Formula & Symmetry & Case & Theory & Result & lab value \\
\hline
ReRuP(100) slab & Pnma, No. 62 & - & r2SCAN meta-GGA & surface energy 2.1 J/m2 & - \\
RaPtH3(11-1) slab & C2/c, No. 15 & - & r²SCAN+rVV10 & surface energy 0.5 J/m2 & - \\
InGaSe3S2 & Cc, No. 9 & - & r2SCAN meta-GGA & formation energy -0.5 eV/atom & - \\
Be8GeSi2As2Se7 & Pmn21, No. 31 & - & r2SCAN meta-GGA & free path beyond which half of the heat is carried at 300 K by the Boltzmann equation in r2SCAN 133.2 nm; mean lattice thermal conductivity with one isotope of each element at 300 K by the Boltzmann equation in r2SCAN 72.09 W/(m K); share of the heat-carrying phonons' scattering that is by four-phonon collisions at 300 K by the Boltzmann equation in r2SCAN 6.9 %; rise in the lattice thermal conductivity in r2SCAN at 300 K with one isotope of each element 54.9 % & - \\
(NO)(PF6) & P212121, No. 19 & - & r²SCAN+rVV10 & formation energy -2.1 eV/atom & - \\
NiVOSeBr & Pmmn, No. 59 & - & r2SCAN meta-GGA & formation energy -1.3 eV/atom & - \\
SrZrTeO6 & P312, No. 149 & - & HSE06 hybrid DFT & computed least direct gap 4.72 eV; density 5.00 g/cm³; energy above competing phases 15 meV/atom & - \\
Cu2O & Fd-3m, No. 227 & - & r²SCAN+U & density 3.18 g/cm³ & Cu2O (cubic, Pn-3m): density = 6 g/cm³ (298 K) \\
Y4NbN5 & C2/m & - & r2SCAN meta-GGA & formation energy -1.8 eV/atom & - \\
Y5RhAu9 & I4, No. 79 & - & r2SCAN meta-GGA & volume 21 Å³/atom & - \\
Sr2CaSbO6(11-1) slab & P21/c, No. 14 & - & r2SCAN meta-GGA & surface energy 0.8 J/m2 & - \\
(NH4)3PbBiGe2Te4F4 & R3m & - & HSE06 with spin-orbit coupling & overall share of the conduction edge's spins on one axis in HSE06 50 %; valley splitting of the valence edge in HSE06 0.000 meV; excess of the least direct gap over the band gap with spin-orbit coupling in HSE06 0.00 eV & - \\
Tl2ReTcS4 & P1, No. 1 & - & an optimally tuned hybrid with spin-orbit coupling & computed band gap 1.4 eV & - \\
AgPbO2 & R-3m, No. 166 & - & r2SCAN meta-GGA & least plasma energy over polarisations 1.88 eV; ratio of the second-greatest to the greatest of the three principal plasma energies 1; share of sunlight that a flat surface absorbs 76 %; transmittance of daylight through a film 10 nm thick 68 %; plasmonic quality −ε1/ε2 at 633 nm 0.00; reflectance at 633 nm 23 % & - \\
CsAsO3 & P-421c, No. 114 & - & r2SCAN meta-GGA & formation energy -1.7 eV/atom & - \\
PbGa2O5 & C2/c, No. 15 & wavelength: 355, thickness: 2000, diameter: 80, bias: 5, gap: HSE06, bands: hse06 & AMSET (on HSE06's bands) & mobility of electrons in the photodiode 262.7 cm²/(V s); mobility of holes in the photodiode 6.6 cm²/(V s) & - \\
Hf2Sb3(112) slab & P4/nmm, No. 129 & - & r²SCAN+rVV10 & surface energy 0.9 J/m2 & - \\
ZnIn2SnAs4 & I-4, No. 82 & - & HSE06 hybrid DFT & computed least direct gap 0.55 eV & - \\
ordered In0.25Ga0.25Al0.5Sb & P-42m, No. 111 & - & r²SCAN+rVV10 & computed least direct gap 0.84 eV & - \\
Cs4TlPb2BiO6 & R3m, No. 160 & - & HSE06 hybrid DFT & volume 28 Å³/atom & - \\
Ca3SbBO3 & P63/mmc, No. 194 & - & r2SCAN meta-GGA & net magnetic moment 0.0 μB/atom & - \\
BaMg3Ag2 & P6/mmm & - & r2SCAN meta-GGA & net magnetic moment 0.0 μB/atom & - \\
D022 HfAl3 & - & - & r2SCAN meta-GGA & ratio of the second-greatest to the greatest of the three principal plasma energies 1; share of sunlight that a flat surface absorbs 47 %; transmittance of daylight through a film 10 nm thick 16 %; plasmonic quality −ε1/ε2 at 633 nm 0.00; reflectance at 633 nm 48 %; contrast of the reflectance between polarisations at 633 nm 15 points & - \\
ZnBeTe2 & Pna21, No. 33 & - & r2SCAN meta-GGA & net magnetic moment 0.0 μB/atom & - \\